First-principles data

formula	space group	system	theory	remark	computed band gap [eV]	experiment
BaSrTi2O6	Pm	-	PBE0	-	4.38	Ba0.5Sr0.5TiO3 (alloy, Pm-3m): optical gap = 3.05 eV (film, spin-coated at 5500 rpm on Si, annealed at 850 C, Tauc plot from reflectance)
monoclinic Pb₂GeSi₅	Cm	-2% uniaxial strain along [010]	r2SCAN	-	0.00	-
orthorhombic Bi₂WO₆	Cmce	+2% uniaxial strain along [001]	HSE06@PBE	-	1.83	-
rhombohedral Sn₄S₇Te	R3m	-	PBEsol	-	0.23	-
perovskite KMgF₃	-	-	PBEsol	-	7.08	-
orthorhombic GaAl₄Sb₅	Imm2	+1.5% biaxial strain in the (100) plane, other dimensions held	HSE06@PBE	doubtful: the k-mesh, or the interpolation on it, may be too coarse	1.48	Al0.8Ga0.2Sb (alloy, F-43m): band gap = 1.49 eV (300 K, cast ingot, p-type 8.6e17 to 2.8e18 cm-3, optical)
ZnSO4	Pnma	-0.8% uniaxial strain along [010]	HSE06@PBE	doubtful: the cell may not be fully relaxed	6.15	-
TlAuSnF6	P3m1	-	HSE06@PBE	-	3.36	-
orthorhombic Ba₃ZrTiSnO₉	Amm2	-	PBE	-	2.56	-
zeta′-Ag₂Ga	-	+1% biaxial strain in the (0001) plane, other dimensions held	WC	-	0.00	-
trigonal MgZn₄CdO₆	P3m1	-	r2SCAN	-	0.74	-
tausonite (SrTiO₃)	-	-	HSEsol	-	3.26	band gap = 3.3 eV (cubic perovskite, indirect, approximate)
Ba2SrTi3O9	Pmm2	-	PBE	-	1.87	-
tetragonal TeMoSe₆	P4/mmm	at 5 GPa	revTPSS	-	0.00	-
Cs2AuAsF6	Fm-3m	-	PBEsol	-	0.72	-
hexagonal WReS₄	P-6m2	-	rev-vdW-DF2	-	0.00	-
tetragonal Pb₃STe₂	I4/mmm	-1.6% biaxial strain in the (001) plane	HSE03	-	0.43	-
HgAlZr2O6	Pmm2	at 5 GPa	PW91	-	0.00	-
t-ZrO₂	-	at 2.5 GPa	HSE06@PBE	-	6.12	ZrO2 (tetragonal, P42/nmc) at ambient pressure: band gap = 5.8 eV
TiSnTeSSe₂	-	free-standing 2D crystal, +2% biaxial strain in its plane	rSCAN	-	0.16	-
zinc-blende SiGe	F-43m	-	WC+SOC	-	0.40	Si0.5Ge0.5 (alloy, amorphous): optical gap = 1.45 eV (film, hydrogenated a-Si,Ge:H, about 50 at.% Ge, glow discharge, Tauc plot)
rhombohedral HfGe₄SiN₈	R3m	-	HSE06@PBE	-	3.16	-
tetragonal Mn₂V₂GeSi	P4mm	-	PBEsol	not the ground state	0.00	-
Ni6In2BiSb	Pmm2	-0.5% biaxial strain in the (100) plane	rSCAN	-	0.00	-
fluorite-type Al₂Cu	Fm-3m	-1% biaxial strain in the (001) plane	LDA	-	0.00	unstrained Al2Cu (Al2Cu type, I4/mcm): band gap = 0 eV (a metal, no gap)
RuCo2Ni2Si10	R3m	at 3 GPa	PBEsol	-	0.00	-
graphite (C)	P63/mmc	+1% biaxial strain in the (0001) plane	HSE06	-	0.00	unstrained C (graphite, P63/mmc): band gap = 0.0 eV (0 K)
monoclinic HfSnSe₄	Cm	-	AM05	-	0.00	-
orthorhombic NbMoTe₄	Pmma	at 2 GPa	r2SCAN+SOC	-	0.00	-
tetragonal Cd₂ZnS₃	I-4m2	+1% uniaxial strain along [100]	HSE06@PBE	-	2.24	-
monoclinic TiTa₂W₃	P2/m	-1.2% biaxial strain in the (100) plane	LDA	-	0.00	-
rock-salt NaBr	-	-	HSE06	-	5.30	band gap = 7.5 eV (NaCl structure, approximate value)